Computed values

Ga3Sr3N5 (C2/c) / DFT (r2SCAN) / net spin moment: 0.00 μB/atom
LiRhGe4 (I4/mcm) / r2SCAN+rVV10 / net spin moment: 0.00 μB/atom
Ti15RuS32 (R-3m) / DFT (r2SCAN) / net spin moment: 0.03 μB/atom
Al3Ca3SbSi2O14 (P321) / hybrid DFT (HSE06) / net spin moment: 0.00 μB/atom
La2TeI2 (P-3m1) / r2SCAN+rVV10 / net spin moment: 0.00 μB/atom
VZn7Hg8O16 (C2/m) / r2SCANh / net spin moment: 0.06 μB/atom
HgAg2GeSe3S (Cm) / HSE06+D3 / net spin moment: 0.00 μB/atom
Ti2HfN3 (Immm) / DFT (PBEsol) / net spin moment: 0.00 μB/atom
FeErB (P4/nmm) / r2SCAN+rVV10 (remark: 4f moments left out; the magnetic order is undecided) / net spin moment: 0.00 μB/atom
MoSc23Se24S24 (P1) / HSEsol (remark: the magnetic order is undecided) / net spin moment: 0.04 μB/atom
Sr2LiSi3 (Fddd) / DFT (r2SCAN) / net spin moment: 0.00 μB/atom
Al3Fe2 (I4/mmm) / OFR2 (remark: the magnetic order is undecided) / net spin moment: 0.03 μB/atom
tetragonal palladium sulfide / DFT (r2SCAN) / net spin moment: 0.00 μB/atom
GaSmCa (P6_3/mmc) / DFT (r2SCAN) (remark: 4f moments left out) / net spin moment: 0.00 μB/atom
PbCa3S4 (Pmmm) / optB86b-vdW / net spin moment: 0.00 μB/atom
KGe3As3 (Pnma) / HSEsol / net spin moment: 0.00 μB/atom